DFT results

* Ra2SH2 in I4/mmm: vdW-DF2 G_Hill 11.54 GPa, Young's modulus (Voigt–Reuss–Hill average) 30.97 GPa, single-crystal elastic constant C11 70.59 GPa, single-crystal elastic constant C12 9.44 GPa, single-crystal elastic constant C13 16.62 GPa, single-crystal elastic constant C33 67.21 GPa
* CaAl2Se4 in Cccm, neutral Al interstitial, 28-atom cell, from the pure elements: PBEsol+D3(BJ) (remark: doubtful: it includes the strain energy of another functional's geometry) defect formation energy 2.16 eV
* Co3Ni2Al5 in P4/mmm: DFT-PBEsol cell volume per atom 11.4 Å^3/atom
* PaP2 in P4/nmm, W replacing Pa, 1 in 8: DFT-PBEsol density of states within about 0.4 eV of the Fermi energy 0.816 states/eV per atom
* In3Ga2AlAs6 in C2: DFT (LDA) (remark: doubtful: it includes the strain energy of another functional's geometry) formation energy from the elements -0.27 eV atom⁻¹
* Na2Li2NpO5 in Cm: HISS theoretical bandgap energy 5.09 eV
* InNbO4 in C2: MACE-MPA-0 (machine-learned potential) formation energy from the elements -2.31 eV atom⁻¹
* Li2CaAg2As2 in R-3m: DFT-PBEsol density of states within about 0.2 eV of the Fermi energy 0.136 states/eV per atom, G_Hill 31.21 GPa, Young's modulus (Voigt–Reuss–Hill average) 79.24 GPa, single-crystal elastic constant C11 133.8 GPa, single-crystal elastic constant C12 54.84 GPa, single-crystal elastic constant C13 18.99 GPa